one adsorbed zinc atom at a step with a triangular microfacet (B type) on the (111) surface of rhodium / r2SCAN+rVV10 (remark: the slab's magnetism may be an artefact) / E(step foot) − E(terrace) -0.713 eV